First-principles data

With ωB97M-V//r²SCAN+rVV10, we obtain for the ligand transfer F* + Ga(NMe2)3 → NMe2* + GaF(NMe2)2, which hands NMe2 to a top In atom (originally bonded to 3 O and 3 F) on fluorinated In2O3(111) surface of the bixbyite phase at a F coverage of 3.4 nm⁻² (lateral cell area of 1.78 nm²) (remark: not checked against measurements) an energy change of reaction at infinite separation of reactants and products, using the lowest-energy form of the surface found of 0.05 eV.
With r²SCAN+rVV10, we obtain for substitutional Te on one S site with an adjacent S vacancy on the opposite side of free-standing monolayer 2H-WS2 (remark: not checked against measurements) a q = 0 formation energy w.r.t. solid Te and α-S of 4.58 eV.
Calculations on interstitial F adjacent to Al on the Ga site in IGZO (P2/m) (cation-ordered cell, M = 2 μB at charge +1, M = 1 μB at charge 0) with DFT-r2SCAN (remark: the same atoms are lower as another defect; one charge would lose its carrier to a band; such values missed their lab check) yield a 1D effective phonon energy ħΩ, charge +1, +1/0 CCD of 18 meV, a ΔE_rel at q = 0, initial geometry q = +1 of 0.49 eV, a SHR in charge state 0, from the geometry of charge state +1 of 12 and a 1D effective phonon energy ħΩ, charge 0, +1/0 CCD of 26 meV.
With r²SCAN+rVV10, we obtain for the band of the Si-O stretch of OH bonded to Si (mixed with the motion of the slab's own bonds; bend of OH bonded to Si; the higher in wavenumber of 2 such; 4 modes per cell) at the reacting site after the step Zn-O-H* + HfCl4 → Zn-O-HfCl3* + HCl (earlier: ZnMe2 binds at O-H and loses Me as CH4, then H2O replaces the grafted group's Me with OH, releasing CH4) on α-cristobalite SiO2(101) slab bearing 4.9 single silanols (≡Si-OH) per square nanometer of surface (lateral cell size 1.6 nm²) (remark: the product may have lower forms) an average length of the bonds undergoing the stretching vibration of 1.624 Å, a Cartesian interatomic force constant along the bond of 27.3 eV/Å² and a share of the assigned vibration in the band of 60 %.